Simulation summary

When Ge substituting for As in CrAs2 in Pnn2 (1 in 24) is calculated with r²SCAN, the substitution energy E_sub is 1.04 eV.
When CuAl2Se4 in P-42m is calculated with r2SCAN+SOC, the electronic density of states near the Fermi level (within about 0.4 eV) is 0.511 states/eV per atom.
When Rb2TeCl4I2 in I4/m is calculated with PBEsol, the Debye temperature from elastic wave velocities is 113.2 K.
When the neutral point defect H_i in RuAgO3 in Pmmm (30-atom host supercell) is calculated with HSE06, the electronic density of states near the Fermi level (within about 0.4 eV) is 0.235 states/eV per atom.
When the neutral point defect Va_Cu in CsCuF3 in I4/mcm (30-atom host supercell) is calculated with r²SCAN, the average outward relaxation of the first-neighbor shell around the defect is 0.572 Å and the max. displacement of host atoms is 0.949 Å.
We ran HSE06 on the (100) facet of Fr2TaOCl5 in I4mm (7.1 Å thick film) and found that its CBM depth below vacuum is 3.27 eV.
When the (001) facet of Co3Pt4Ni2 in C2/m (15.0 Å thick film) is calculated with PBEsol, the specific surface energy is 2.66 J/m^2.
When CdHg2STe2 in Imm2 is calculated with r²SCAN, the E_form is -0.34 eV per atom.
We ran SG4 on Co4NiAl5 in P4/mmm and found that its electronic density of states near the Fermi level (within about 0.2 eV) is 0.537 states/eV per atom.
When the (100) facet of ordered PtGe0.5Sn0.5 in Pmmn (6.0 Å thick film) is calculated with r²SCAN, the average distance from each atom to its closest neighbor is 2.540 Å, the film thickness measured between the outermost atomic centers is 4.093 Å and the shortest interatomic distance is 2.467 Å.
We ran r²SCAN on the (110) facet of PtNi2CuAl2 in P4mm (6.2 Å thick film) (remark: doubtful) and found that its electronic density of states near the Fermi level (within about 0.2 eV) is 0.620 states/eV per atom.
When the point defect K_Na in ordered CsNa0.5Li1.5As in Pm (substituted fraction x = 1/4) is calculated with r²SCAN, the length of lattice vector a is 6.800 Å, the b-axis lattice constant is 4.644 Å, the c-axis lattice parameter is 7.341 Å, the average distance from the dopant site to its 6 nearest neighbors is 3.222 Å and the ΔV_atom/V_atom is 0.661 %.